Relaxed structures from a DFT study of Si on Ga's site at the Ga core of the Lomer edge dislocation in GaAs (F-43m)

They can include metastable forms and reference structures, such as a clean host or a free molecule. Learned potentials proposed many of the starting structures, and made any amorphous part.

The defect in the dipole's cell (As280Ga279Si, charge +1), relaxed in r2SCAN:
560
Lattice="19.9079 -20.1493 -2.0116 19.9108 20.1493 1.9971 0 0 16.0337" pbc="T T T"
Ga 19.949 -18.005 -0.008
As 22.044 -16.566 -0.009
As 18.072 -16.512 -0.008
Ga 20.442 -12.253 -0.008
Ga 24.435 -12.286 -0.01
Ga 16.545 -12.145 -0.006
Ga 12.63 -11.979 -0.005
As 26.515 -10.888 -0.011
As 18.533 -10.757 -0.007
As 22.455 -10.814 -0.01
As 10.616 -10.672 -0.004
As 14.638 -10.68 -0.006
Ga 8.628 -6.679 -0.003
Ga 12.59 -6.681 -0.005
Ga 16.497 -6.58 -0.006
Ga 20.384 -6.49 -0.008
Ga 24.388 -6.475 -0.01
Ga 28.475 -6.38 -0.011
Ga 32.586 -6.378 -0.012
As 10.611 -5.364 -0.004
As 6.726 -5.225 -0.003
As 14.505 -5.234 -0.005
As 18.359 -5.056 -0.008
As 22.325 -5.032 -0.009
As 26.362 -4.977 -0.01
As 34.695 -4.976 -0.012
As 30.529 -4.856 -0.011
Ga 11.851 -1.266 -0.004
Ga 9.406 -1.227 -0.004
Ga 5.547 -0.827 -0.002
Si 15.715 -0.828 -0.007
Ga 19.716 -0.775 -0.008
Ga 1.538 -0.744 -0.001
Ga 23.731 -0.703 -0.009
Ga 37.322 -0.699 -0.014
Ga 27.823 -0.621 -0.01
Ga 33.232 -0.621 -0.012
As 19.552 -19.405 1.997
Ga 18.291 -15.097 1.997
Ga 22.258 -15.143 1.996
As 20.329 -13.674 1.996
As 24.348 -13.739 1.995
As 16.476 -13.52 1.998
Ga 18.532 -9.366 1.998
Ga 22.46 -9.371 1.996
Ga 26.506 -9.398 1.994
Ga 10.614 -9.331 2.001
Ga 14.625 -9.337 1.999
As 8.605 -8.018 2.001
As 12.625 -8.016 2
As 16.579 -7.938 2.001
As 20.472 -7.904 1.998
As 24.469 -7.933 1.995
As 28.515 -7.877 1.993
Ga 10.604 -4.038 2.003
Ga 6.843 -3.862 1.998
Ga 14.372 -3.86 1.98
Ga 18.182 -3.632 1.973
Ga 22.147 -3.607 1.998
Ga 26.23 -3.523 1.994
Ga 34.831 -3.52 1.992
Ga 30.532 -3.362 1.993
As 8.793 -2.508 1.995
As 12.429 -2.519 2.012
As 5.117 -2.216 2.003
As 16.099 -2.175 1.956
As 20.059 -2.151 2.006
As 24.064 -2.118 1.996
As 36.991 -2.118 1.99
As 28.228 -2.023 1.994
As 32.829 -2.024 1.992
Ga 8.178 1.903 2.002
Ga 13.078 1.906 2.016
Ga 4.052 2.096 2.004
Ga 17.156 2.105 2.018
Ga 21.193 2.144 1.999
Ga 25.13 2.205 1.996
Ga 35.922 2.205 1.99
Ga 28.793 2.683 1.994
Ga 32.258 2.681 1.992
As 10.634 3.091 1.991
As 6.242 3.466 2.002
As 14.992 3.479 1.999
As 19.09 3.57 1.986
As 23.067 3.635 1.996
As 26.77 3.933 1.994
As 34.281 3.932 1.992
As 30.526 4.279 1.993
Ga 8.606 7.714 2
Ga 12.637 7.724 2
Ga 16.71 7.87 1.999
Ga 20.701 7.898 1.996
Ga 24.596 8.006 1.995
Ga 28.511 8.171 1.994
As 10.619 9.242 2
As 14.632 9.268 1.999
As 18.689 9.336 1.998
As 22.609 9.393 1.995
As 26.503 9.469 1.994
Ga 24.641 13.583 1.995
Ga 16.766 13.681 1.999
Ga 20.772 13.672 1.997
As 18.823 15.121 1.997
As 22.785 15.11 1.996
Ga 19.947 -18.005 4.001
As 22.042 -16.565 4
As 18.072 -16.512 4.001
Ga 20.441 -12.251 4.001
Ga 24.434 -12.286 3.999
Ga 16.545 -12.143 4.003
Ga 12.631 -11.979 4.004
As 26.515 -10.888 3.997
As 18.532 -10.755 4.003
As 22.454 -10.814 4
As 10.617 -10.672 4.005
As 14.638 -10.678 4.004
Ga 8.628 -6.678 4.006
Ga 12.603 -6.662 3.996
Ga 16.497 -6.565 4
Ga 20.368 -6.471 3.995
Ga 24.385 -6.473 3.999
Ga 28.474 -6.38 3.998
Ga 32.585 -6.379 3.997
As 10.611 -5.364 4.007
As 6.727 -5.223 4.003
As 14.514 -5.206 3.995
As 18.345 -5.026 3.995
As 22.322 -5.031 4.003
As 26.361 -4.977 3.998
As 34.695 -4.976 3.996
As 30.528 -4.856 3.997
Ga 9.386 -1.241 4.006
Ga 11.818 -1.239 4.013
Ga 5.545 -0.826 4.007
Ga 15.658 -0.78 4.008
Ga 1.536 -0.745 4.008
Ga 19.699 -0.74 4.009
Ga 23.735 -0.7 4.001
Ga 37.322 -0.699 3.995
Ga 27.825 -0.621 3.998
Ga 33.232 -0.621 3.996
As 7.744 0.528 4.007
As 13.465 0.531 4.017
As 3.673 0.694 4.008
As 17.557 0.7 4.008
As 21.59 0.746 4.002
As 25.626 0.818 4
As 35.428 0.818 3.994
As 29.283 1.346 3.998
As 31.769 1.344 3.997
Ga 10.628 4.628 4.002
Ga 6.404 4.908 4.006
Ga 14.827 4.921 4.011
Ga 18.878 5.001 3.998
Ga 22.851 5.052 4
Ga 26.681 5.306 3.998
Ga 34.372 5.305 3.996
Ga 30.527 5.578 3.997
As 8.588 6.206 4.002
As 12.652 6.217 4.004
As 16.795 6.412 4.001
As 20.809 6.468 3.997
As 24.664 6.629 3.998
As 28.517 6.838 3.998
As 32.536 6.838 3.997
Ga 10.621 10.747 4.004
Ga 14.644 10.758 4.004
Ga 18.688 10.782 4.002
Ga 22.61 10.787 3.999
Ga 26.513 10.814 3.999
As 16.679 12.22 4.003
As 20.67 12.248 4.001
As 24.562 12.215 3.999
As 12.632 12.274 4.004
Ga 22.978 16.521 4.001
Ga 19.011 16.552 4.002
As 21.092 18 4.001
As 19.552 -19.405 6.005
Ga 18.29 -15.096 6.005
Ga 22.256 -15.142 6.005
As 20.328 -13.672 6.005
As 24.345 -13.737 6.004
As 16.476 -13.518 6.008
Ga 18.53 -9.359 6.005
Ga 22.454 -9.365 6.002
Ga 26.505 -9.398 6.002
Ga 10.619 -9.324 6.006
Ga 14.626 -9.33 6.006
As 8.604 -8.018 6.01
As 12.629 -8.005 6.002
As 16.578 -7.929 6.006
As 20.467 -7.893 6.003
As 24.467 -7.932 6.003
As 28.514 -7.877 6.002
Ga 10.609 -4.03 6.01
Ga 6.838 -3.866 6.009
Ga 14.382 -3.857 6.008
Ga 18.159 -3.617 6.004
Ga 22.138 -3.596 6.005
Ga 26.228 -3.521 6.002
Ga 34.831 -3.52 6
Ga 30.531 -3.362 6.001
As 8.785 -2.514 6.01
As 12.434 -2.512 6.012
As 5.115 -2.217 6.011
As 16.105 -2.206 5.993
As 20.051 -2.148 6.008
As 24.063 -2.118 6.005
As 36.991 -2.118 5.999
As 28.228 -2.024 6.002
As 32.828 -2.024 6
Ga 8.173 1.907 6.011
Ga 13.035 1.927 6.018
Ga 4.049 2.096 6.012
Ga 17.175 2.108 6.014
Ga 21.194 2.147 6.006
Ga 25.132 2.206 6.005
Ga 35.922 2.206 5.999
Ga 28.794 2.683 6.002
Ga 32.259 2.682 6.001
As 10.616 3.108 6.01
As 6.237 3.468 6.01
As 14.988 3.47 6.009
As 19.098 3.584 6.006
As 23.07 3.637 6.005
As 26.771 3.934 6.003
As 34.282 3.933 6.001
As 30.527 4.279 6.002
Ga 8.605 7.715 6.007
Ga 12.635 7.723 6.009
Ga 16.711 7.868 6.007
Ga 20.7 7.895 6.003
Ga 24.596 8.006 6.003
Ga 28.511 8.172 6.003
As 10.618 9.243 6.008
As 14.632 9.266 6.007
As 18.689 9.335 6.006
As 22.608 9.391 6.002
As 26.502 9.469 6.003
Ga 24.643 13.584 6.002
Ga 16.766 13.68 6.007
Ga 20.772 13.671 6.006
As 18.823 15.121 6.006
As 22.785 15.109 6.005
Ga 19.947 -18.005 8.009
As 22.041 -16.566 8.008
As 18.072 -16.512 8.009
Ga 24.431 -12.283 8.008
Ga 20.439 -12.249 8.009
Ga 16.544 -12.14 8.011
Ga 12.632 -11.975 8.012
As 26.514 -10.888 8.008
As 18.531 -10.751 8.01
As 22.452 -10.809 8.008
As 10.62 -10.664 8.013
As 14.638 -10.673 8.011
Ga 8.629 -6.677 8.013
Ga 12.598 -6.67 8.011
Ga 16.497 -6.561 8.011
Ga 20.367 -6.471 8.009
Ga 24.383 -6.471 8.007
Ga 28.473 -6.379 8.006
Ga 32.585 -6.378 8.005
As 10.612 -5.363 8.012
As 6.723 -5.226 8.013
As 14.504 -5.218 8.012
As 18.351 -5.03 8.01
As 22.321 -5.028 8.008
As 26.36 -4.976 8.006
As 34.694 -4.976 8.004
As 30.528 -4.856 8.005
Ga 9.389 -1.238 8.012
Ga 11.822 -1.234 8.012
Ga 5.544 -0.826 8.015
Ga 15.67 -0.81 8.01
Ga 1.536 -0.744 8.016
Ga 19.695 -0.738 8.009
Ga 23.734 -0.698 8.008
Ga 37.321 -0.699 8.003
Ga 27.825 -0.621 8.006
Ga 33.232 -0.621 8.004
As 7.742 0.527 8.014
As 13.472 0.533 8.011
As 3.672 0.694 8.016
As 17.553 0.696 8.009
As 21.589 0.746 8.009
As 25.626 0.818 8.008
As 35.428 0.818 8.003
As 29.284 1.345 8.006
As 31.77 1.344 8.005
Ga 10.617 4.639 8.012
Ga 6.401 4.91 8.015
Ga 14.829 4.918 8.011
Ga 18.884 5.012 8.01
Ga 22.852 5.053 8.009
Ga 26.682 5.308 8.007
Ga 34.372 5.306 8.005
Ga 30.527 5.579 8.006
As 8.582 6.212 8.013
As 12.651 6.217 8.012
As 16.795 6.413 8.011
As 20.814 6.475 8.01
As 24.666 6.63 8.007
As 28.519 6.84 8.008
As 32.537 6.839 8.006
Ga 10.62 10.747 8.013
Ga 14.644 10.757 8.012
Ga 18.688 10.781 8.011
Ga 22.609 10.785 8.008
Ga 26.513 10.814 8.007
As 16.679 12.219 8.011
As 20.67 12.247 8.009
As 24.561 12.214 8.006
As 12.632 12.273 8.012
Ga 22.977 16.521 8.009
Ga 19.01 16.552 8.01
As 21.09 18 8.009
As 19.552 -19.405 10.014
Ga 18.29 -15.096 10.013
Ga 22.257 -15.142 10.012
As 20.328 -13.673 10.012
As 24.347 -13.738 10.011
As 16.476 -13.518 10.014
Ga 18.53 -9.359 10.015
Ga 22.454 -9.364 10.013
Ga 26.505 -9.397 10.011
Ga 10.619 -9.324 10.019
Ga 14.627 -9.33 10.016
As 8.605 -8.018 10.017
As 12.629 -8.005 10.021
As 16.578 -7.928 10.016
As 20.467 -7.893 10.015
As 24.467 -7.931 10.011
As 28.514 -7.877 10.01
Ga 10.609 -4.03 10.015
Ga 6.838 -3.866 10.018
Ga 14.382 -3.857 10.016
Ga 18.159 -3.617 10.015
Ga 22.137 -3.596 10.011
Ga 26.228 -3.521 10.01
Ga 34.831 -3.52 10.008
Ga 30.531 -3.362 10.009
As 8.785 -2.514 10.015
As 12.434 -2.512 10.013
As 5.115 -2.217 10.019
As 16.105 -2.206 10.027
As 20.051 -2.148 10.011
As 24.063 -2.118 10.011
As 36.991 -2.118 10.007
As 28.228 -2.024 10.01
As 32.828 -2.024 10.009
Ga 8.173 1.907 10.017
Ga 13.035 1.927 10.004
Ga 4.049 2.096 10.02
Ga 17.175 2.108 10.005
Ga 21.194 2.148 10.011
Ga 25.132 2.206 10.012
Ga 35.922 2.205 10.007
Ga 28.794 2.683 10.01
Ga 32.259 2.682 10.009
As 10.616 3.108 10.015
As 6.237 3.467 10.018
As 14.988 3.47 10.013
As 19.097 3.584 10.014
As 23.07 3.637 10.013
As 26.771 3.934 10.011
As 34.282 3.933 10.009
As 30.527 4.279 10.01
Ga 8.605 7.715 10.019
Ga 12.635 7.723 10.015
Ga 16.711 7.868 10.015
Ga 20.7 7.895 10.016
Ga 24.596 8.006 10.012
Ga 28.515 8.177 10.011
As 10.618 9.243 10.017
As 14.632 9.266 10.016
As 18.689 9.335 10.016
As 22.608 9.392 10.014
As 26.503 9.47 10.012
Ga 24.64 13.582 10.011
Ga 16.765 13.68 10.015
Ga 20.772 13.671 10.014
As 18.823 15.121 10.014
As 22.784 15.109 10.013
Ga 19.948 -18.005 12.017
As 22.043 -16.566 12.016
As 18.072 -16.512 12.017
Ga 20.441 -12.252 12.017
Ga 24.434 -12.286 12.015
Ga 16.545 -12.143 12.019
Ga 12.631 -11.979 12.019
As 26.515 -10.888 12.015
As 18.532 -10.755 12.017
As 22.454 -10.814 12.014
As 10.617 -10.672 12.02
As 14.639 -10.678 12.018
Ga 8.629 -6.678 12.021
Ga 12.603 -6.662 12.027
Ga 16.497 -6.564 12.021
Ga 20.367 -6.471 12.022
Ga 24.385 -6.473 12.015
Ga 28.474 -6.38 12.014
Ga 32.585 -6.378 12.013
As 10.611 -5.363 12.018
As 6.727 -5.223 12.024
As 14.514 -5.206 12.029
As 18.345 -5.025 12.024
As 22.322 -5.03 12.013
As 26.36 -4.977 12.014
As 34.695 -4.976 12.013
As 30.528 -4.855 12.014
Ga 9.386 -1.241 12.019
Ga 11.818 -1.24 12.012
Ga 5.545 -0.826 12.023
Ga 15.658 -0.779 12.012
Ga 1.536 -0.745 12.024
Ga 19.699 -0.74 12.009
Ga 23.735 -0.7 12.015
Ga 37.322 -0.699 12.011
Ga 27.825 -0.621 12.014
Ga 33.232 -0.621 12.013
As 7.744 0.528 12.021
As 13.465 0.531 12.004
As 3.673 0.694 12.024
As 17.556 0.7 12.011
As 21.59 0.746 12.016
As 25.626 0.818 12.017
As 35.428 0.818 12.011
As 29.283 1.345 12.014
As 31.769 1.344 12.013
Ga 10.627 4.628 12.022
Ga 6.404 4.909 12.023
Ga 14.827 4.921 12.01
Ga 18.878 5.001 12.022
Ga 22.851 5.052 12.018
Ga 26.681 5.308 12.014
Ga 34.372 5.306 12.012
Ga 30.527 5.579 12.013
As 8.587 6.206 12.024
As 12.652 6.217 12.02
As 16.795 6.412 12.02
As 20.809 6.468 12.022
As 24.664 6.629 12.016
As 28.518 6.84 12.013
As 32.536 6.839 12.012
Ga 10.62 10.748 12.021
Ga 14.644 10.758 12.019
Ga 18.688 10.782 12.019
Ga 22.611 10.788 12.017
Ga 26.513 10.815 12.016
As 16.679 12.22 12.02
As 20.67 12.248 12.018
As 24.563 12.216 12.017
As 12.632 12.274 12.021
Ga 22.977 16.521 12.017
Ga 19.01 16.552 12.018
As 21.091 18 12.017
As 19.553 -19.405 14.022
Ga 18.291 -15.097 14.022
Ga 22.258 -15.143 14.021
As 20.329 -13.674 14.021
As 24.348 -13.739 14.019
As 16.476 -13.52 14.023
Ga 18.532 -9.366 14.022
Ga 22.46 -9.371 14.019
Ga 26.506 -9.398 14.019
Ga 10.614 -9.331 14.024
Ga 14.625 -9.337 14.023
As 8.605 -8.018 14.026
As 12.625 -8.016 14.022
As 16.579 -7.938 14.021
As 20.472 -7.903 14.019
As 24.469 -7.933 14.019
As 28.515 -7.877 14.018
Ga 10.604 -4.038 14.023
Ga 6.843 -3.862 14.029
Ga 14.372 -3.86 14.044
Ga 18.182 -3.631 14.046
Ga 22.147 -3.607 14.018
Ga 26.23 -3.522 14.019
Ga 34.831 -3.52 14.017
Ga 30.532 -3.362 14.018
As 8.793 -2.508 14.03
As 12.429 -2.519 14.014
As 5.117 -2.216 14.027
As 20.059 -2.151 14.012
As 24.063 -2.118 14.02
As 36.991 -2.118 14.016
As 28.228 -2.023 14.019
As 32.829 -2.024 14.017
Ga 8.177 1.903 14.026
Ga 13.078 1.907 14.005
Ga 4.052 2.096 14.028
Ga 17.155 2.104 14.001
Ga 21.192 2.144 14.018
Ga 25.13 2.206 14.02
Ga 35.922 2.206 14.015
Ga 28.793 2.683 14.018
Ga 32.258 2.681 14.017
As 10.634 3.092 14.034
As 6.241 3.467 14.027
As 14.992 3.479 14.023
As 19.089 3.569 14.034
As 23.067 3.635 14.022
As 26.77 3.934 14.019
As 34.281 3.933 14.017
As 30.526 4.279 14.018
Ga 8.606 7.715 14.026
Ga 12.636 7.724 14.024
Ga 16.71 7.87 14.022
Ga 20.701 7.898 14.022
Ga 24.596 8.006 14.02
Ga 28.512 8.172 14.018
As 10.619 9.243 14.025
As 14.632 9.268 14.024
As 18.689 9.336 14.023
As 22.609 9.393 14.021
As 26.503 9.47 14.02
Ga 24.643 13.585 14.021
Ga 16.766 13.681 14.024
Ga 20.772 13.672 14.022
As 18.823 15.121 14.023
As 22.785 15.11 14.021
As 16.099 -2.174 14.064
As 7.748 0.527 16.031
As 13.559 0.474 16.027
As 3.676 0.694 16.033
As 17.521 0.668 16.026
As 21.578 0.747 16.026
As 25.621 0.818 16.025
As 35.428 0.818 16.019
As 29.281 1.346 16.023
As 31.768 1.343 16.021
Ga 10.628 4.631 16.03
Ga 6.405 4.908 16.031
Ga 14.83 4.925 16.028
Ga 18.881 5.011 16.026
Ga 22.851 5.053 16.026
Ga 26.681 5.307 16.023
Ga 34.372 5.305 16.021
Ga 30.526 5.578 16.022
As 8.588 6.206 16.03
As 12.653 6.218 16.029
As 16.796 6.416 16.027
As 20.812 6.473 16.026
As 24.665 6.629 16.024
As 28.517 6.838 16.023
As 32.536 6.837 16.021
Ga 10.621 10.748 16.029
Ga 14.644 10.758 16.028
Ga 18.687 10.782 16.027
Ga 22.61 10.787 16.025
Ga 26.513 10.814 16.024
As 16.679 12.22 16.028
As 20.67 12.248 16.026
As 24.562 12.215 16.024
As 12.632 12.274 16.029
Ga 22.978 16.521 16.025
Ga 19.011 16.552 16.027
As 21.092 18 16.026
